Q: What does TASK give for the (100) surface of SrIr2Si2 (I4/mmm) (4.1 Å film)?
A: The work function Φ is 3.70 eV.

Task: estimate the DFT-r2SCAN result for a (10-11)-oriented surface of Cu2Ag7 (P-3m1, trigonal) (9.7 Å thick film).
Answer: work function Φ 4.18 eV